compound & symmetry & system & method & remark & result \\
\hline
Zr5Al3 & I4/mcm & - & rev-vdW-DF2 & - & minimum Al-Al distance 2.685 Å; minimum Al-Zr distance 2.879 Å; minimum Zr-Zr distance 2.685 Å \\
4H-SiC & P63mc & Sc on Si's site, 4H polytype, quasi-cubic (k) Si site, charge -1, no free-carrier scattering, 1e20 defects/cm³ & r2SCAN + T-matrix and Boltzmann transport & this method missed its lab check on dopants that give free carriers; the defect's scattering is probably a little low & average rate of phonon scattering by defects at 2 THz 0.29 ns⁻¹; average rate of phonon scattering by defects at 3 THz 1.9 ns⁻¹; average rate of phonon scattering by defects at 4 THz 11 ns⁻¹; average rate of phonon scattering by defects at 6 THz 290 ns⁻¹; average rate of phonon scattering by defects at 8 THz 100 ns⁻¹; average rate of phonon scattering by defects at 12 THz 62 ns⁻¹ \\
low-density a-InGaZnO4 (ρ = 4.75 g/cm³) & - & O atom (bonded to 2 In and 1 Ga; 3.57 Å from the defect) at an O vacancy (charge 0; the missing O was bonded to 1 In, 1 Ga and 1 Zn; nearest metals In at 1.7 Å, Ga at 1.7 Å, Zn at 2.4 Å, Ga at 3.0 Å and Zn at 3.7 Å) & r2SCAN & not checked against measurements; a learned potential made the glass; with the core hole its sign may differ & ΔEB(O 1s, initial state) with respect to the pristine-film O average -0.02 eV; O 1s BE shift (initial state only, same atom, defective minus pristine) -0.23 eV \\
HfO2/nitrided SiO2/Si(001) & - & O atom (bonded to 2 Si at 1.62 to 1.63 Å with an angle of 133°; 1.6 Å into the amorphous SiO2 from the SiO2/HfO2 interface nearest the channel's upper face) in a stack & PBEsol ΔSCF on HSE06 geometries & atoms' shifts narrowly missed their lab check; one small model of the interface & O 1s binding energy shift with respect to the average peak position within the amorphous SiO2 on the upper surface of the channel 0.01 eV; oxygen 1s chemical shift excluding final-state screening, referred to the average photoemission line inside the amorphous SiO2 on the upper surface of the channel -0.01 eV; O 1s CLS, final-state part (ref. mean line inside a-SiO2 on top channel face) 0.02 eV \\